{"compound": "delta′-SrSiO3", "space_group": "P21/c", "system": "In substituting for Si (site 1 of 2), 1 in 8", "method": "DFT-HSE06", "lattice constant a [Å]": 7.545, "lattice constant b [Å]": 6.093, "lattice constant c [Å]": 13.70, "mean distance from the doped site to its 4 nearest neighbours [Å]": 2.063, "change in volume per atom [%]": 2.888}
{"compound": "rutile VO2", "lab value": "a = 4.556, c = 2.86 Å (cell with a = b)", "method": "DFT-r2SCAN", "lattice constant a [Å]": 4.545, "lattice constant c [Å]": 2.836}
{"compound": "In3P2As", "space_group": "Cc", "method": "DFT-r2SCAN", "lattice constant a [Å]": 7.313, "lattice constant b [Å]": 12.67, "lattice constant c [Å]": 7.311, "density [g/cm³]": 5.006, "mean distance to the nearest neighbour [Å]": 2.570, "β of the conventional cell [°]": 109.4}
{"compound": "Al2CoFe", "space_group": "No. 51", "method": "DFT-r2SCAN", "lattice constant a [Å]": 4.037, "lattice constant b [Å]": 2.813, "lattice constant c [Å]": 8.051}